{"formula": "rhombohedral SnBi4As3", "sg": "R3m, #160", "xc": "r2SCAN meta-GGA", "compression modulus [GPa]": 31}
{"formula": "cubic Sc3Os4Sn", "sg": "Im-3m, #229", "xc": "SCAN", "net magnetization [Bohr magnetons per atom]": 0.0}
{"formula": "tetragonal SrMgPF", "sg": "P4/nmm, #129", "xc": "HSE06 hybrid DFT", "net magnetization [Bohr magnetons per atom]": 0.0}
{"formula": "Rb2SnTe4", "sg": "P21/m", "xc": "DD-RSH-CAM with spin-orbit coupling", "calculated energy gap [eV]": 1.6}